Simulation summary

compound & symmetry & functional & Zr 4d partial density of states at the Fermi level per eV per Zr atom & Ni 3d partial density of states at the Fermi level per eV per Ni atom & C 2p partial density of states at the Fermi level per eV per C atom \\
\hline
ZrNiC & P-62m, no. 189 & r2SCAN & 0.17 & 0.29 & 0.10 \\